DFT results

Zr2Rh2BiSb (P-4m2) by PBEsol+DMFT => largest lasting moment of a d shell in the paramagnet 0.000 μB, largest instantaneous moment of a d shell 1.167 μB
CuGaSeTe (Cc) by HISS => mean electron effective mass 0.13 m_e
ordered Ba0.75Sr0.25S0.25Se0.75 (Pmmm) by PBEsol => bulk modulus 43 GPa
chalcopyrite silver indium ditelluride, at a pressure of 1.5 GPa by rMS-RPBEl => calculated smallest direct gap 0.270 eV; vs expt.: AgInTe2 (I-42d) at ambient pressure: smallest direct gap 1.12 eV (300 K, absorption)
orthorhombic Ti3Sn by r²SCAN => phonon-limited resistivity at 300 K 89.8 μΩ cm
ordered Mg0.5Cd0.5GeP1.5As0.5 (P1), uniaxially strained by +1.5% along [010] by B1WC => calculated smallest direct gap 1.840 eV
TeO3 (R-3c), +1.6% biaxial strain in the (10-10) plane, other dimensions held by r²SCAN => lowest optical phonon at the zone centre (negative if imaginary) 216.5 cm⁻¹, mean electronic relative permittivity 4.677, long-wavelength refractive index (mean over directions) 2.163
ZnSbP (I212121) by LDA => lowest optical phonon at the zone centre (negative if imaginary) 67.11 cm⁻¹
CaHe2TiF6 (Fm-3m), lattice fixed to that of CaHe2ZrF6 by r²SCAN => mean distance to the nearest neighbour 2.169 Å, mean distance from the Ti site to its 6 nearest neighbours 1.895 Å
anatase titanium(IV) oxide (I4_1/amd), strained +4.5% in shear between [001] and [100] by r2SCAN+D3(BJ)-ATM (remark: doubtful: the differences between the cells may be largely numerical noise or rounding) => static dielectric constant 45.2; vs expt.: unstrained TiO2 (anatase, I41/amd): static permittivity 31
CdAl2SeTe3 (P1), +3% uniaxial strain along [010], other dimensions held by r²SCAN => lowest optical phonon at the zone centre (negative if imaginary) 52.93 cm⁻¹, mean electronic relative permittivity 6.583, long-wavelength refractive index (mean over directions) 2.566
ZnBeSe2 (I-42d) by PBEsol+D3 => volume 19.0 Å³/atom